PBEsol ΔSCF on r²SCAN+rVV10 geometries gives a surface Y atom (bonded to 5 O, and to Cl of the adsorbate; 1.5 Å below the adsorbate-free surface's top heavy atom) beside reacted MoO2Cl2 (split into ClMoO2 (on O and Y) and Cl (on Y)) on hydroxylated bixbyite Y2O3(111) substrate with 3.1 × 10¹⁴ bridging OH groups/cm² (adsorbed at an areal density of 0.52/nm²) (remark: its lab check passed, but had no case like this; other products may be lower; less sure for a transition metal in a compound) an Y 3d5/2 BE shift from the substrate signal of 0.43 eV.